Simulation summary

r²SCAN+rVV10 run on Pt3RhSb8 in P2/m, no. 10 finished: density = 9.92 g/cm³, energy above competing phases = 10 meV/atom, cohesive energy = 4.39 eV/atom, states at Fermi level = 0.20 per eV per atom
r²SCAN+rVV10 run on CdOPPr in R-3m, no. 166 finished: density = 6.30 g/cm³, energy above competing phases = -10 meV/atom
r2SCAN meta-GGA run on Cu2Se3SiTeZn in Cm, no. 8 finished: density = 5.42 g/cm³, energy above competing phases = 30 meV/atom, cohesive energy = 3.38 eV/atom
r2SCAN meta-GGA run on Ba6PdPt in P-31c, no. 163 finished: density = 4.66 g/cm³, energy above competing phases = 21 meV/atom, cohesive energy = 3.19 eV/atom, states at Fermi level = 0.74 per eV per atom
r²SCAN+rVV10 run on AgCuHgS4Si in I-4, no. 82 finished: density = 5.38 g/cm³, energy above competing phases = 6 meV/atom, cohesive energy = 3.60 eV/atom
r²SCAN+U run on CaO6V4 in C2/c, no. 15 finished: density = 4.94 g/cm³, energy above competing phases = 18 meV/atom
r2SCAN meta-GGA run on FeIr in Pmma, no spin finished: density = 16.97 g/cm³, cohesive energy = 5.63 eV/atom, states at Fermi level = 1.184 per eV per atom
r2SCAN meta-GGA run on Au3Ga2Y in C2/m, no. 12 finished: density = 11.99 g/cm³, energy above competing phases = 7 meV/atom, cohesive energy = 3.92 eV/atom, states at Fermi level = 0.29 per eV per atom
DFT (PBEsol) run on Mo5Nb6Pt in Immm, no. 71 finished: density = 10.47 g/cm³, energy above competing phases = 11 meV/atom, states at Fermi level = 0.50 per eV per atom
r2SCAN meta-GGA run on AsBi3S3 in R3m, no. 160 finished: density = 6.82 g/cm³, energy above competing phases = 38 meV/atom, cohesive energy = 2.93 eV/atom, states at Fermi level = 0.03 per eV per atom
r²SCAN+U run on Pb3CrO6 in P21/m finished: density = 7.46 g/cm³, energy above competing phases = 21 meV/atom
HSE06 hybrid DFT run on zircon-type AsHoO4 finished: density = 6.51 g/cm³, energy above competing phases = -296 meV/atom
r²SCAN+rVV10 run on KSc(SO4)2 in C2/m finished: density = 2.67 g/cm³, energy above competing phases = -24 meV/atom, cohesive energy = 5.09 eV/atom; vs experimental value: density = 2.58 g/cm³ (monoclinic, KFe(SO4)2 type, X-ray density)
r2SCAN meta-GGA run on Cd2In5Mg5 in C2/m, no. 12 finished: density = 5.57 g/cm³, energy above competing phases = 30 meV/atom, cohesive energy = 1.97 eV/atom, states at Fermi level = 0.37 per eV per atom
r²SCAN+rVV10 run on CsDyTe3Zn in Cmcm, no. 63 finished: density = 5.81 g/cm³, energy above competing phases = -22 meV/atom; vs experimental value: density = 5.803 g/cm³ (orthorhombic, 153 K, calculated from X-ray cell)
r²SCAN+rVV10 run on NdNi2Si2 in I4/mmm finished: density = 6.82 g/cm³, energy above competing phases = -52 meV/atom, states at Fermi level = 0.61 per eV per atom